Computed values

Ge8SSe7 (Pm), under biaxial strain of +1.5% in the (001) plane
functional: LAK
me*: 0.26 mₑ

Ga2PAs (P-4m2), under biaxial strain of +1% in the (100) plane
functional: DFT-PBE
me*: 0.04 mₑ

wurtzite AlN (P63mc), +1% uniaxial strain along [0001]
functional: GLLB-SC
me*: 0.31 mₑ

Si2CGe (I-42d), +2% biaxial strain in the (001) plane, other dimensions held
functional: GLLB-SC
me*: 0.27 mₑ

zinc silicon nitride (P2_1/c), under biaxial strain of -1% in the (001) plane
functional: PBE+U
me*: 0.32 mₑ

Bi4S3Te3 (R3m), uniaxially strained by +1% along [1-100]
functional: DFT (LDA)
remark: doubtful: the gap is so narrow that the bands may be inverted
me*: 0.22 mₑ

sapphire (alumina), biaxially strained by -3.6% in the (0001) plane, cell otherwise fixed
functional: DFT-PBE
me*: 0.41 mₑ

Sr2MgWO6 (I4/m), -1% biaxial strain in the (001) plane
functional: DFT-PBE
me*: 1.25 mₑ

Sc3InN4 (R-3m), +3.6% uniaxial strain along [1-100]
functional: DFT-PBE
remark: doubtful
me*: 0.43 mₑ

rhombohedral BiAlO3, under biaxial strain of -2.25% in the (0001) plane
functional: DFT (LDA)
me*: 0.34 mₑ

cubic BaZrO3 (Pm-3m)
functional: DFT-r2SCAN
me*: 0.52 mₑ

In2GaAl3N6 (Cm), uniaxially strained by +0.8% along [010]
functional: DFT-PBEsol
me*: 0.19 mₑ

GaBN2 (R3m), at 10 GPa
functional: DFT-r2SCAN
me*: 0.43 mₑ

KLiTaNbO6 (C2)
functional: WC
remark: doubtful
me*: 2.79 mₑ

SrSnO2 (P4mm)
functional: TASK
me*: 0.60 mₑ

CsCu2Cl3 (Cmcm), +1.6% biaxial strain in the (001) plane
functional: DFT-PBEsol
me*: 0.40 mₑ

Sc8AlInN10 (R-3m)
functional: DFT-PBE
me*: 0.32 mₑ

Ga2SeS (P-6m2)
functional: PBE+D3(BJ)
me*: 0.16 mₑ

Y6ScInN8 (P2/m)
functional: DFT-PBE
me*: 0.23 mₑ

ScAl3O6 (Cm)
functional: mBJ
remark: doubtful
me*: 2.00 mₑ

nordenskiöldine (CaB2SnO6), at 12 GPa
functional: DFT-PBEsol
me*: 0.74 mₑ

CsAu3Se2 (P-3m1), fixed CsAu3S2 cell
functional: DFT-PBE
remark: doubtful
me*: 0.39 mₑ

LiSbS2 (R-3m)
functional: DFT (LDA)
me*: 0.26 mₑ

ScGa2Y3N6 (Cm)
functional: DFT-PBEsol
me*: 0.29 mₑ